Calculated properties

When the (11-20) surface plane of Ni2SbTe2 (P63/mmc) (d_slab = 3.9 Å) is calculated with DFT (PBE), the E_vac − EF is 4.35 eV. When the (110) surface of B2 AlNi (Pm-3m) (22.5 Å film) is calculated with r2SCAN meta-GGA, the average DOS within approximately ±0.2 eV of the Fermi level is 0.441 states/eV per atom. We ran DFT (PBE) on the (10-10) surface plane of MgNiO2 (R-3m) (d_slab = 3.5 Å) and found that its largest local spin magnetic moment μ_spin is 1.490 μ_B. We ran DFT (PBE) on Y4Hf3ZrO14 (R-3m) and found that its formation energy referenced to the Fd-3m phases of Y2Hf2O7 and Y2Zr2O7 is 0.193 meV atom⁻¹. We ran WC on a 2D sheet of ZrTeSe (remark: doubtful: it includes the strain energy of another functional's geometry) and found that its mixing energy relative to isostructural ZrTe2 and ZrSe2 sheets is 5.445 meV atom⁻¹. When CaMgGe2Si2 (R3m) is calculated with DFT (PBEsol), the lattice constant a is 3.840 Å and the unit-cell edge length c is 29.55 Å. When Sb8S6TeSe5 (Pm) is calculated with r2SCAN+D3(BJ), the effective mass of electrons is 0.28 m0. When the (010) surface of TiNbO4 (Pnc2) (4.7 Å film) is calculated with DFT (PBEsol), the average nearest-neighbor distance is 1.839 Å, the height difference between the highest and lowest nuclei in the film is 4.680 Å and the minimum interatomic distance is 1.796 Å. When a tantalum-on-tin substitution (TaSn) in SnSiO4 (I41/amd) (25% Ta substitution) is calculated with PW91, the calculated widest gap in the density of states around EF is 1.835 eV and the calculated electronic gap between occupied and empty levels is 0.000 eV. When ScAl2N3 (Cmc21) is calculated with PET-OMAD-S (machine-learned potential) (remark: doubtful: the cell and its end members may not have kept one structure), the formation energy referenced to the P63mc phases of AlN and ScN is 80.64 meV atom⁻¹. When a carbon-on-nitrogen substitution (CN) (site 6 of 8) in GeSi5N8 (Pm) (1 out of 24) is calculated with DFT (PBEsol), the substitution energy E_sub is 3.64 eV. When a neutral beryllium-on-titanium antisite (BeTi) (next to 6 Be, 2 Ga and 6 Ti) in Be2GaTi3 (P-3m1) (36-site supercell, all Δμ = 0 relative to the elemental phases) is calculated with SevenNet-l3i5 (machine-learned potential), the E_form is 0.82 eV.